Ni8N (Fm-3m); r2SCAN meta-GGA; magnetisation 0.44 T; spin polarisation at Fermi level -52 %
Ra2YbTaO6 (Fm-3m); r2SCAN meta-GGA; magnetisation 0.076 T
Zr2FeZn3 (R-3m); r2SCAN meta-GGA; magnetisation 0.065 T; spin polarisation at Fermi level -27 %
GdRa$_{2}$SbO$_{6}$ (Fm-3m); r2SCAN meta-GGA; magnetisation 0.52 T
MnCs$_{3}$Br$_{5}$ (I4/mcm); r²SCAN+U+rVV10; magnetisation 0.17 T
NbTe$_{2}$ (R-3m); r²SCAN+rVV10; magnetisation 0.001 T; spin polarisation at Fermi level 3 %
Cr3Mn3B4 (Amm2); r2SCAN meta-GGA; magnetisation 0.91 T; spin polarisation at Fermi level 26 %
CrP$_{2}$O$_{7}$ (C2/c); r²SCAN+U; magnetisation 0.20 T